First-principles data

According to LAK on r2SCAN geometries, an O atom (bonded to 2 In and 1 Ga; 2.02 Å from the defect) at an O vacancy (charge +2; the missing O was bonded to 4 In; nearest metals In at 2.1 Å, In at 2.2 Å, In at 2.5 Å, In at 2.7 Å and Ga at 3.7 Å) in amorphous In-Ga mixed oxide with a molar In-to-Ga ratio of 1:1 (remark: such values missed their lab check; a learned potential made the glass) has a quadrupole coupling C_Q of ¹⁷O of 5.50 MHz.